* ErTiGe, (001) film, about 8 Å thick: LDA+U workfunction 2.92 eV
* Sc3Pd2Zn, (110) film, about 9 Å thick, with Cu for the outermost Pd: PBEsol average nearest-neighbor distance 2.691 angstrom, height difference Δz between the highest and lowest atoms 7.047 angstrom, nearest-neighbor distance between a substituted site and the rest of the film 2.641 angstrom
* LaAuIn (Pnma), (001) surface, 12.3 Å film: PBEsol density of states N(E) averaged over approximately E_F ± 0.2 eV 0.756 states/eV per atom
* Ti8Zn (I4/mmm), (001) surface, 3.9 Å film: HSE06 computed smallest valence-to-conduction band gap at the same k-point 0.256 eV
* (10-11) trigonal CoAs2O6 surface (P-31m), 12.1 Å film: EV93 (remark: not the ground state) net spin moment 0.33 μB/atom
* monoclinic GaSiP (Cm): PBEsol mean atomic volume 20.1 Å³/atom
* Ba2CaFeO6 (Fm-3m): HSE12s net spin moment 0.40 μB/atom
* Zr3Se4, (001) film, about 12 Å thick, with S for the outermost Se: PBEsol density of states N(E) averaged over approximately E_F ± 0.2 eV 0.410 states/eV per atom
* PtAg8 (I4/mmm), (001) surface, 8.0 Å film: r2SCAN workfunction 4.32 eV
* RuO2 (Pa-3), S substituting for O, 1 in 32: PBEsol density of states N(E) averaged over approximately E_F ± 0.4 eV 0.545 states/eV per atom
* (110) orthorhombic KTlSe3 surface (Cmc2_1), 12.0 Å film: WC computed bandgap energy 0.79 eV
* triclinic AgHgF6 (P-1), neutral point defect V_F (site 3 of 3), 32-atom cell: LDA density of states N(E) averaged over approximately E_F ± 0.4 eV 0.264 states/eV per atom
* copper metagermanate, point defect Li_Cu in a sheet, 1 in 6: PBEsol workfunction 6.50 eV
* tetragonal TiHfCN (P4/mmm), neutral point defect V_C, 32-atom cell, from the pure elements: r2SCAN formation energy E_f 1.13 eV
* orthorhombic GaAl2P2Sb (Imm2), point defect Bi_Sb, 1 in 5: AM05 (remark: doubtful: it includes the strain energy of another functional's geometry) substitution energy E_sub 0.64 eV
* L12 Pd3Sn (Pm-3m), (311) surface, 7.2 Å film: HSE06 workfunction 4.62 eV
* monoclinic HfS2Cl2 (C2/m): optB86b-vdW (remark: doubtful) conduction-band effective mass 2.32 m_0
* tetragonal Sc3PdGa2 (P4/mmm): PET-MAD-S 1.6 (machine-learned potential) G_H 29.33 GPa, Young's modulus (Voigt–Reuss–Hill average) 78.23 GPa, elastic stiffness coefficient c11 112.0 GPa, elastic stiffness coefficient c12 53.64 GPa, elastic stiffness coefficient c13 71.60 GPa, elastic stiffness coefficient c33 88.45 GPa
* CsRbAg2HfSe4 (P2), neutral Cs vacancy, 36-atom cell: r²SCAN+D3(BJ) computed largest energy gap near the Fermi level 2.256 eV, computed energy of the lowest unoccupied state relative to the highest occupied state 0.000 eV
* SrCaHgAs2 (Cmc21), (010) surface, 17.0 Å film: PBEsol electron affinity 2.49 eV
* Sr2SiO4 (Fddd), (010) surface, 7.6 Å film: HSE06 valence band maximum below the vacuum level 5.90 eV
* orthorhombic AgPdPb8 (C222): r2SCAN density of states N(E) averaged over approximately E_F ± 0.4 eV 0.452 states/eV per atom
* tetragonal AuIn2 (I4/mcm): HSE03 (remark: doubtful) density of states N(E) averaged over approximately E_F ± 0.4 eV 0.300 states/eV per atom
* (11-20) rhombohedral FeIr2Pd surface (R-3m), 4.0 Å film: vdW-DF (remark: doubtful: it includes the strain energy of another functional's geometry) surface energy per unit area 2.32 J/m²
* tetragonal SrCaSO (I4_1md): vdW-DF-C09 mean atomic volume 20.3 Å³/atom
* rhombohedral Pd2AuSi4 (R-3m), neutral point defect V_Pd, 28-atom cell: HSE06 density of states N(E) averaged over approximately E_F ± 0.4 eV 0.274 states/eV per atom
* (010) monoclinic Ni2Zr3Ge4 surface (C2/m), 8.0 Å film: r²SCAN+rVV10 density of states N(E) averaged over approximately E_F ± 0.2 eV 0.465 states/eV per atom
* (11-20) rhombohedral Mg2Zn3S3Te2 surface (R3m), 6.1 Å film: HSEsol computed bandgap energy 3.09 eV
* monoclinic Mn2CoPtNi8 (P2/m), point defect Al_Ni (site 2 of 5), 6.25% Al: r2SCAN a 5.104 angstrom, b-axis lattice constant 3.561 angstrom, c 8.080 angstrom, average bond length at the dopant site (12 nearest neighbors) 2.571 angstrom, change in average atomic volume 0.978 %
* trigonal GaAl5N4P2 (P3m1), neutral point defect V_Al (site 1 of 5), 36-atom cell: PBEsol total magnetic moment per cell 1 Bohr magnetons, largest on-site spin moment 0.213 Bohr magnetons
* hexagonal La3CrAlS7 (P6_3), neutral point defect O_i, 24-atom cell, from the pure elements: r2SCAN (remark: doubtful: the cells may differ in a second way, such as a distortion that only some of them made, so their differences needn't come from the stated change) formation energy E_f -0.93 eV
* PbB4O7 (Pmn21), In substituting for Pb, 1 in 4: r²SCAN50 computed energy of the lowest unoccupied state relative to the highest occupied state 4.561 eV, total magnetic moment per cell 1 Bohr magnetons, largest on-site spin moment 0.279 Bohr magnetons